Q: What does HSE06 give for Y3AsS3 in Pm-3m?
A: The computed electronic band gap is 1.06 eV.

Q: What does r2SCAN+rVV10 give for orthorhombic Al7 N6 O2 Rb1 in Pnma, orthorhombic?
A: The computed electronic band gap is 4.05 eV.

Q: What does r²SCAN give for orthorhombic Fe1 Mn1 Si2 Zr2 in Pmc2₁, orthorhombic?
A: The bulk modulus K is 137 GPa.

Q: What does r²SCAN give for a (0001)-oriented surface of trigonal Au1 C1 Ta1 V1 in P3̄m1, trigonal?
A: The specific surface energy is 0.92 J/m2.

Q: What does r2SCAN+U give for orthorhombic Mn2 O12 Sn1 Ti3 in Cmmm, orthorhombic?
A: The formation energy of a surface O vacancy is -1.34 eV.

Q: What does r2SCAN+rVV10 give for monoclinic Au1 I3 Ra2 in P2₁/m, monoclinic?
A: The net magnetic moment μ is 0.00 μB/atom.

Task: estimate the r2SCAN+rVV10 result for trigonal Cu1 Ni1 Te2 Zr1 in P3m1, trigonal (remark: the magnetic order is undecided).
Answer: net magnetic moment μ 0.00 μB/atom

Task: estimate the r²SCAN result for cubic In5 La3 O12 in Ia3̄d, cubic.
Answer: volumetric mass density 6.58 g/cm^3, ΔE vs. competing phases 46 meV atom⁻¹ and cohesion energy 5.41 eV atom⁻¹